According to r²SCAN+rVV10, a lone In ad-atom on Ag(111) has a distance to the nearest Ag atom (at its lowest site) of 2.87 Å, a height above the clean surface's outermost atom (at its lowest site) of 2.30 Å, a Bader charge (at its lowest site) of 0.40 e, a magnitude of its Hirshfeld spin moment (at its lowest site) of 0.00 μB and an energy in the hcp hollow less that in the fcc hollow of 0.014 eV.